rev-vdW-DF2 predicts that the reaction AlCpI* → Al(Cp)* + I* on Al/Sc-terminated Al3Sc(111) (remark: this method missed its lab check) has an activation energy from the adsorbed reactant of 0.07 eV.

optB88-vdW//rev-vdW-DF2 predicts that the reaction Rh(acac)(CO)2* → Rh(CO)2* + acac* on Rh(111) precovered with 10.2 Si per nm² (1.57 nm² cell, acac: acetylacetonate) (remark: the same calculation in rev-vdW-DF2 missed its lab check on clean surfaces' barriers) has an activation energy from the adsorbed reactant of 0.24 eV and an apparent activation energy relative to the gas-phase reactant of -2.79 eV.

rev-vdW-DF2 predicts that the reaction CH3CH2CH2CH2* → CH3CH2CH2CH* + H* on Pt(111) (remark: this method missed its lab check) has an activation energy from the adsorbed reactant of 0.71 eV.

rev-vdW-DF2 predicts that Al(CH3)Cl2* → AlCl2* + CH3* on Al-terminated γ-TiAl(110) (remark: this method missed its lab check) has an activation energy from the adsorbed reactant of 0.37 eV and an apparent activation energy relative to the gas-phase reactant of -1.36 eV.